Simulation summary

r²SCAN+rVV10 predicts that polar o-ZrO₂ with 6.25% of the cations replaced by Cr and 1.56% of the O sites left vacant as compensation (fully relaxed, single Zr₃₀Cr₂O₆₃ SQS) has an effective coordination number of Cr of 5.5, a mean bond length of Cr of 2.004 Å, an effective coordination number of Zr of 6.6, a mean bond length of Zr of 2.139 Å, an effective coordination number of O of 3.4 and a mean bond length of O of 2.131 Å.